Task: estimate the PBEsol result for PdNi4 in R-3m (spin polarization neglected).
Answer: near-Fermi-level density of states (DOS, window half-width ≈ 0.2 eV) 2.785 states/eV per atom and ΔE relative to the ferromagnetic (FM) start 69.67 meV per Ni atom

Q: What does PBEsol give for ScCd in Pm-3m (fixed ScPt cell)?
A: The near-Fermi-level density of states (DOS, window half-width ≈ 0.2 eV) is 1.161 states/eV per atom, the Fermi velocity averaged over the Fermi surface is 2.974 10⁵ m/s, the arithmetic mean of the Voigt and Reuss shear moduli is 50.01 GPa, the polycrystalline Young's modulus (Hill) is 136.6 GPa, the elastic stiffness constant C11 is 188.8 GPa and the elastic stiffness constant C12 is 159.2 GPa.

Q: What does PBEsol give for RuCoSi4 in R-3m (at 6 GPa)?
A: The near-Fermi-level density of states (DOS, window half-width ≈ 0.2 eV) is 0.347 states/eV per atom.

Task: estimate the r2SCAN result for TiTaRu2 in P4/mmm.
Answer: near-Fermi-level density of states (DOS, window half-width ≈ 0.2 eV) 0.724 states/eV per atom and Fermi velocity averaged over the Fermi surface 3.138 10⁵ m/s